{"compound": "BH3* → BH2* + H* on Ru(0001) already carrying 11.8 × 10¹⁴ F adatoms/cm²", "system": "1.02 nm² cell", "method": "harmonic transition-state theory on r2SCAN+rVV10//rev-vdW-DF2", "remark": "the same calculation in rev-vdW-DF2 missed its lab check on clean surfaces' barriers; the barrier may be too high, as the path starts above the reactants' lowest state", "log10 of the forward rate constant in s⁻¹ at 200 °C": 4.8, "log10 of the forward rate constant in s⁻¹ at 300 °C": 6.4, "log10 of the forward rate constant in s⁻¹ at 400 °C": 7.5, "log10 of the reverse rate constant in s⁻¹ at 300 °C, per site at unit coverages": 10.7}
{"compound": "detachment of CH2CHCH from surface-bound Mo(CH2CHCH), with both CH2CHCH and Mo staying adsorbed, on Mo(110)", "method": "harmonic transition-state theory on rev-vdW-DF2", "remark": "this method missed its lab check on barriers", "log10 of the forward rate constant in s⁻¹ at 200 °C": 8.4, "log10 of the forward rate constant in s⁻¹ at 300 °C": 9.1, "log10 of the forward rate constant in s⁻¹ at 400 °C": 9.5, "log10 of the reverse rate constant in s⁻¹ at 300 °C, per site at unit coverages": 6.8}